Computed values

DFT (PBEsol) run on CuPt-ordered Ga2AsSb (R3m), -2.25% biaxial strain in the (0001) plane, other dimensions held finished: electronic density of states near the Fermi level (within about 0.2 eV) = 0.022 states/eV per atom, E_strain = 12.95 meV/atom, average in-plane stress (tensile positive) = -3.645 GPa
EAM (force field) run on WFe (Cmmm), -1% strain applied along the [001] axis finished: V/N = 14 Å³ per atom